Computed values

Crystal  Space group  Case  Functional  Remark  Result
C6H3Li2N3O7  P21, #4  hole transport  HSE06 + SOC  The holes are so heavy that they may hop rather than move in bands, which the calculation assumes  S (900 K, doping 1e+18 cm⁻³) 784 uV/K; S (900 K, doping 1e+19 cm⁻³) 586 uV/K; S (900 K, doping 1e+20 cm⁻³) 387 uV/K; S (900 K, doping 1e+21 cm⁻³) 184 uV/K
6H-silicon carbide  -  electrons in the conduction band  HSE06 + SOC  -  S (900 K, doping 1e+18 cm⁻³) -678 uV/K; S (900 K, doping 1e+19 cm⁻³) -480 uV/K; S (900 K, doping 1e+20 cm⁻³) -283 uV/K
zinc metastannate (ZnSnO3)  R-3c, #167  electrons in the conduction band  r²SCAN + SOC  -  S (900 K, doping 1e+18 cm⁻³) -440 uV/K; S (900 K, doping 1e+19 cm⁻³) -248 uV/K; S (900 K, doping 1e+20 cm⁻³) -92 uV/K
Ba2Ca2P2O  I4/mmm, #139  electrons in the conduction band  r²SCAN + SOC  The undoped crystal's own electrons and holes change the coefficient by 10 μV/K or more up to 10¹⁸ per cm³ at 900 K, and the second set's often at heavier doping and lower temperature too. Those values hang on the gap, and on giving electrons and holes the same relaxation time. r2SCAN usually makes a gap too narrow. HSE06 gives these bands a gap of 1.09 eV  S (900 K, doping 1e+18 cm⁻³) -408 uV/K; S (900 K, doping 1e+19 cm⁻³) -319 uV/K; S (900 K, doping 1e+20 cm⁻³) -147 uV/K
KLiPO3F·H2O  P21/c  electrons  HSE06 + SOC  -  S (900 K, doping 1e+18 cm⁻³) -557 uV/K; S (900 K, doping 1e+19 cm⁻³) -360 uV/K; S (900 K, doping 1e+20 cm⁻³) -173 uV/K
NaZn(CO3)(OH)  Pc, #7  electrons in the conduction band  r²SCAN + SOC  -  S (900 K, doping 1e+18 cm⁻³) -554 uV/K; S (900 K, doping 1e+19 cm⁻³) -358 uV/K; S (900 K, doping 1e+20 cm⁻³) -173 uV/K
Na4SnO3  Cc  holes  HSE06 + SOC  -  S (900 K, doping 1e+18 cm⁻³) 737 uV/K; S (900 K, doping 1e+19 cm⁻³) 538 uV/K; S (900 K, doping 1e+20 cm⁻³) 341 uV/K; S (900 K, doping 1e+21 cm⁻³) 146 uV/K
ammonium beryllium phosphate (NH4BePO4)  Pna21, #33  hole transport  r²SCAN + SOC  -  S (900 K, doping 1e+18 cm⁻³) 802 uV/K; S (900 K, doping 1e+19 cm⁻³) 604 uV/K; S (900 K, doping 1e+20 cm⁻³) 405 uV/K; S (900 K, doping 1e+21 cm⁻³) 208 uV/K
orthorhombic-I zirconium dioxide  -  hole transport  r²SCAN + SOC  -  S (900 K, doping 1e+18 cm⁻³) 778 uV/K; S (900 K, doping 1e+19 cm⁻³) 579 uV/K; S (900 K, doping 1e+20 cm⁻³) 381 uV/K; S (900 K, doping 1e+21 cm⁻³) 182 uV/K
zinc tin arsenide (ZnSnAs2)  P-4m2, #115  hole transport  r²SCAN + SOC  The undoped crystal's own electrons and holes change the coefficient by 10 μV/K or more up to 10¹⁸ per cm³ at 300 K, up to 10¹⁹ at 600 K and up to 10²⁰ at 900 K, and the second set's often at heavier doping and lower temperature too. Those values, of which some even have their sign reversed, hang on the gap, and on giving electrons and holes the same relaxation time. r2SCAN usually makes a gap too narrow. HSE06 gives these bands a gap of 0.42 eV  S (900 K, doping 1e+18 cm⁻³) -95 uV/K; S (900 K, doping 1e+19 cm⁻³) 30 uV/K; S (900 K, doping 1e+20 cm⁻³) 226 uV/K; S (900 K, doping 1e+21 cm⁻³) 104 uV/K
MgHfNi2Bi2  I-42d, #122  hole transport  HSE06 + SOC  -  S (900 K, doping 1e+18 cm⁻³) 29 uV/K; S (900 K, doping 1e+19 cm⁻³) 76 uV/K; S (900 K, doping 1e+20 cm⁻³) 162 uV/K
Mg2Ta2O7  P-1  electrons  r²SCAN + SOC  -  S (900 K, doping 1e+18 cm⁻³) -781 uV/K; S (900 K, doping 1e+19 cm⁻³) -583 uV/K; S (900 K, doping 1e+20 cm⁻³) -385 uV/K; S (900 K, doping 1e+21 cm⁻³) -191 uV/K
Zn2GeS4  I-42m, #121  electrons in the conduction band  r²SCAN + SOC  -  S (900 K, doping 1e+18 cm⁻³) -705 uV/K; S (900 K, doping 1e+19 cm⁻³) -507 uV/K; S (900 K, doping 1e+20 cm⁻³) -316 uV/K; S (900 K, doping 1e+21 cm⁻³) -148 uV/K
ZrSnTe  P4/nmm, #129  hole transport  HSE06 + SOC  -  S (900 K, doping 1e+18 cm⁻³) 23 uV/K; S (900 K, doping 1e+19 cm⁻³) 23 uV/K; S (900 K, doping 1e+20 cm⁻³) 29 uV/K; S (900 K, doping 1e+21 cm⁻³) 50 uV/K
AgIn5Te8  P-42m  electrons  HSE06 + SOC  -  S (900 K, doping 1e+18 cm⁻³) -490 uV/K; S (900 K, doping 1e+19 cm⁻³) -311 uV/K; S (900 K, doping 1e+20 cm⁻³) -173 uV/K
CsCl-type CsAu  Pm-3m  holes  r²SCAN + SOC  -  S (900 K, doping 1e+18 cm⁻³) 453 uV/K; S (900 K, doping 1e+19 cm⁻³) 261 uV/K; S (900 K, doping 1e+20 cm⁻³) 106 uV/K